Within r2SCAN+DMFT at 600 K with a fixed double counting, Mn1 Ta1 [Pm-3m] (remark: with mostly assumed scattering) is found to have a DMFT power factor in the paramagnetic state at 600 K of 0.0 μW/(cm K²) and an electron thermal conductivity at 600 K from dynamical mean-field theory of 43.66 W m⁻¹ K⁻¹.